DFT results

With HSE06-D3(BJ)//r2SCAN+rVV10, we obtain for the etch step (*Ge)(*Si)SiCl2 + Cl(g) → (*Si)SiCl3 + *Ge• (Cl• breaking the Si-Ge back bond, from the Si side; once the site has reacted with 1 Cl2) on (100)-(2×1) Si$_{0.5}$Ge$_{0.5}$ with one Cl on each dimer atom (1.22 nm² supercell) (remark: not checked against measurements; includes the strain of a crowded layer; one random arrangement of the alloy; without the halogen atom's spin-orbit coupling) a binding energy of the reactant on the surface before reaction (negative if bound) of -0.28 eV.
With r2SCAN+rVV10, we obtain for the etch step (*NH)2(*O)SiF + HCl(g) → (*NH)(*O)SiClF···*NH2 (HCl adding across the Si-N back bond; NH in place of two of the site's O neighbours) on α-cristobalite SiO2(101) with 4.9 single silanols per nm² (1.63 nm² cell) (remark: not checked against measurements) a binding energy of the reactant on the surface before reaction (negative if bound) of -0.41 eV and a ΔE from the separated reactants to the product of -0.06 eV.
With RPBE//r2SCAN+rVV10, we obtain for the reaction Si-H* + SiH3(NiPr2) → Si-SiH3* + HNiPr2 (ligand exchange on a hydrogen-ended surface) on Si(111):H (one H per top-layer Si) (cell area 1.15 nm²) (remark: not checked against measurements) a reactant E$_{ad}$ (negative for exothermic adsorption) of 0.35 eV, an overall reaction energy ΔE (isolated reactants → isolated products) of -0.07 eV, a relative energy of the adsorbed product state before desorption (separated reactants = 0) of 0.29 eV and an energy cost of releasing the product molecule from the surface into the gas phase of -0.36 eV.
With ωB97M-V//r2SCAN+rVV10, we obtain for the reaction SiH4(g) + H* → SiH3* + H2(g) (exchange with a surface group; the molecule's Si atom gives one of its own H atoms to the leaving group, and takes the surface's) at a surface Ge atom on Ge(111) surface covered with adsorbed hydrogen (1.25 nm² supercell) (remark: not checked against measurements) a pre-reaction adsorption energy, negative when bound of -0.18 eV, a reaction energy ΔE, separated reactants → separated products of -0.25 eV, an energy change from separated reactants to products still adsorbed on the surface of -0.29 eV and an E$_{des}$ (product) of 0.04 eV.